DFT results

## FeIr (space group Pm-3m)
DFT (r2SCAN) results
theoretical density: 15.41 g/cm^3
energy relative to competing phases: -56 meV atom⁻¹
energy of cohesion: 6.09 eV per atom
electronic DOS g(EF): 0.24 per eV per atom